| Crystal | Space group | System | Functional | Remark | Result |
|---|---|---|---|---|---|
| Sc₈AlInSe₂S₄ | C2/m | - | r²SCAN+SOC | - | near-Fermi-level density of states (DOS, window half-width ≈ 0.4 eV) 0.437 states/eV per atom |
| TiTaW₂ | P-3m1 | Ti_W[0] (next to 4 Ta, 3 Ti and 1 W), supercell size: 36 atoms | r²SCAN+SOC | - | near-Fermi-level density of states (DOS, window half-width ≈ 0.4 eV) 1.015 states/eV per atom |
| Ca3Pd2Ag | P4/mmm | neutral Pd vacancy, 24-atom cell | r²SCAN+SOC | - | near-Fermi-level density of states (DOS, window half-width ≈ 0.4 eV) 0.417 states/eV per atom |
| UReO₆ | P4/mmm | - | HISS | - | near-Fermi-level density of states (DOS, window half-width ≈ 0.4 eV) 0.267 states/eV per atom |
| Ta3Si5C8 | P3m1 | - | MS2 | - | near-Fermi-level density of states (DOS, window half-width ≈ 0.4 eV) 0.303 states/eV per atom |
| Hf₂ZrSeTe₅ | P3m1 | Nb_Hf (next to 6 Te), site fraction 1/8 | HSE06+D3(BJ) | - | near-Fermi-level density of states (DOS, window half-width ≈ 0.4 eV) 0.200 states/eV per atom |
| TaW8Mo3 | C2/m | neutral W-on-Mo antisite (next to 1 Mo and 7 W), 36-atom cell | GAM | - | near-Fermi-level density of states (DOS, window half-width ≈ 0.4 eV) 0.419 states/eV per atom |
| Sc₂RuZn₂ | I4/mmm | Mg_Zn, site fraction 1/10 | DFT-PBEsol | - | near-Fermi-level density of states (DOS, window half-width ≈ 0.4 eV) 0.402 states/eV per atom |
| GeSi6C | Pmm2 | As substituting for Si (site 1 of 6), 1 in 48 | r²SCAN+SOC | - | near-Fermi-level density of states (DOS, window half-width ≈ 0.4 eV) 0.095 states/eV per atom |
| SrScPt₂In | I-4m2 | V_Sc[0], supercell size: 25 atoms | DFT-r2SCAN | - | near-Fermi-level density of states (DOS, window half-width ≈ 0.4 eV) 0.574 states/eV per atom |
| Ti₂SnS₆ | P-31m | Bi_Ti, site fraction 1/6 | DFT (LDA) | - | near-Fermi-level density of states (DOS, window half-width ≈ 0.4 eV) 0.297 states/eV per atom |
| PdNi₄AlP | P4/mmm | Cu_Pd, site fraction 1/4 | DFT-HSE06 | - | near-Fermi-level density of states (DOS, window half-width ≈ 0.4 eV) 0.198 states/eV per atom |
| Ta3WRu2 | P4/mmm | - | DFT-PBEsol | - | near-Fermi-level density of states (DOS, window half-width ≈ 0.4 eV) 0.741 states/eV per atom |
| Ti2Nb3CN4 | P-6m2 | neutral C vacancy, 40-atom cell | DFT-r2SCAN | - | near-Fermi-level density of states (DOS, window half-width ≈ 0.4 eV) 0.402 states/eV per atom |
| LaPdHg | P31m | Hg_Pd[0] (next to 6 Hg and 3 La), supercell size: 27 atoms | DFT-PBEsol | - | near-Fermi-level density of states (DOS, window half-width ≈ 0.4 eV) 0.669 states/eV per atom |
| Fe₃PtNi₄ | R-3m | - | DFT-PBEsol | - | near-Fermi-level density of states (DOS, window half-width ≈ 0.4 eV) 1.065 states/eV per atom; spin polarization near the Fermi level -51.69 %; max. atomic spin moment m_s 2.626 Bohr magnetons |
| Ba₅Ca | Amm2 | Ca_Ba[0] (site 1 of 5), supercell size: 36 atoms | DFT-PBEsol | - | near-Fermi-level density of states (DOS, window half-width ≈ 0.4 eV) 1.609 states/eV per atom |
| CaAg₄P₂ | Cmmm | Si_P, dopant: Si, 25% | MS-PBEl | - | near-Fermi-level density of states (DOS, window half-width ≈ 0.4 eV) 0.236 states/eV per atom |
| SnSi₄C₂Ge₃ | Cm | C_Si[0] (next to 1 C), supercell size: 30 atoms | DFT-HSE06 | - | near-Fermi-level density of states (DOS, window half-width ≈ 0.4 eV) 0.089 states/eV per atom |
| SrPdP | P6₃/mmc | - | DFT-HSE06 | doubtful | near-Fermi-level density of states (DOS, window half-width ≈ 0.4 eV) 0.267 states/eV per atom |
| Pt₂CuIn | I4/mmm | V_In[0], supercell size: 32 atoms | DFT-HSE06 | - | near-Fermi-level density of states (DOS, window half-width ≈ 0.4 eV) 0.257 states/eV per atom |
| Y₄SnPTe₂ | P2/m | Y_Sn[0], supercell size: 32 atoms | DFT-PBEsol | - | near-Fermi-level density of states (DOS, window half-width ≈ 0.4 eV) 0.432 states/eV per atom |
| ordered Sn₀.₁₈₇₅Ge₀.₄₃₇₅Si₀.₃₇₅ | Cm | Ga_Ge (site 2 of 7), site fraction 1/14 | DFT-r2SCAN | - | near-Fermi-level density of states (DOS, window half-width ≈ 0.4 eV) 0.096 states/eV per atom |
| MoSiGe | I4mm | - | r²SCAN+rVV10 | - | near-Fermi-level density of states (DOS, window half-width ≈ 0.4 eV) 0.131 states/eV per atom |